Calculated properties

compound & space group & case & method & shortest V–P bond length, q = +1 [Å] & V off-site displacement, q = +1 [Å] & shortest V–P bond length, q = 0 [Å] & V off-site displacement, q = 0 [Å] & shortest V–P bond length, q = -1 [Å] & V off-site displacement, q = -1 [Å] \\
\hline
tetragonal ordered In$_{0.5}$Al$_{0.5}$P & P-4m2, No. 115 & vanadium-on-Al substitution & r2SCAN & 2.34 & 0.01 & 2.40 & 0.01 & 2.42 & 0.14 \\